First-principles data

compound; symmetry; functional; result
CaAu2HfO4; P2/m; the study of doping limits (r2SCAN, against HSE06's band edges); "VBM-referenced Fermi energy at the hole-doping limit -0.43 eV; EC − EF at the n-type doping limit 2.38 eV"
WB2S4; P-6; the study of doping limits (r2SCAN+rVV10, against HSE06's band edges); VBM-referenced Fermi energy at the hole-doping limit -1.17 eV
In2GaAlO6; P-6m2; the study of doping limits (r2SCAN, against HSE06's band edges); "VBM-referenced Fermi energy at the hole-doping limit 1.01 eV; EC − EF at the n-type doping limit -1.11 eV"
rhombohedral InSe; -; the study of doping limits (r2SCAN+rVV10, against HSE06's band edges); VBM-referenced Fermi energy at the hole-doping limit -0.37 eV
BaCaTe2; R-3m; the study of doping limits (r2SCAN+rVV10, against HSE06's band edges); "VBM-referenced Fermi energy at the hole-doping limit -0.52 eV; EC − EF at the n-type doping limit -1.27 eV"
Be2C; Fm-3m; the study of doping limits (r2SCAN, against HSE06's band edges); "VBM-referenced Fermi energy at the hole-doping limit -0.74 eV; EC − EF at the n-type doping limit 0.36 eV"
KSbO3-type KBiO3; -; the study of doping limits (r2SCAN, against HSE06's band edges); VBM-referenced Fermi energy at the hole-doping limit 1.89 eV
Ba3Sr2(O2)4F2; C2/m; the study of doping limits (r2SCAN, against HSE06's band edges); "VBM-referenced Fermi energy at the hole-doping limit 0.61 eV; EC − EF at the n-type doping limit 2.15 eV"
GaAlN2; P-4m2; the study of doping limits (r2SCAN, against HSE06's band edges); "VBM-referenced Fermi energy at the hole-doping limit 0.08 eV; EC − EF at the n-type doping limit -0.98 eV"
Ag2ZnSiO4; Pc; the study of doping limits (r2SCAN, against HSE06's band edges); "VBM-referenced Fermi energy at the hole-doping limit 0.85 eV; EC − EF at the n-type doping limit 0.15 eV; min(n-type doping limit below CBM, p-type doping limit above VBM) 0.15 eV"
LuMg2AuO4; P-3m1; the study of doping limits (r2SCAN, against HSE06's band edges); "VBM-referenced Fermi energy at the hole-doping limit -0.30 eV; EC − EF at the n-type doping limit 2.07 eV"
LiP3H2; P6_122; the study of doping limits (r2SCAN, against HSE06's band edges); VBM-referenced Fermi energy at the hole-doping limit 0.64 eV